First-principles data

crystal, case, method, remark, net Mo growth per cycle at 300 °C [atoms/nm²]
"Mo growth on Mo(110) by thermal ALD, half-cycle A: Mo(C6H6)(CO)3, half-cycle B: O3", "doses: 10 Pa for 2 s then 100 Pa for 10 s, with 5 s purges", a mean-field microkinetic model on optB88-vdW//rev-vdW-DF2 (worse than guessing on published processes), "this model missed its lab check; the model has no sink for the precursor's carbon, so any that stays limits growth; saturation is unsure, as dense layers rebuild the surface; no growth of Mo, with solid MoO2 favoured; that may be false, as this functional puts deposition too far uphill; the precursor alone deposits more if its residues can form a compound; the lack of growth may be false, as a ligand can't leave in the model; a gap in growth may be false, as a full layer can jam in the model", 0.00